## GeSb2STe3, nanosheet, -3% uniaxial strain in its plane, at right angles to a shortest lattice vector
r2SCAN meta-GGA results
remark: doubtful
electron affinity: 4.47 eV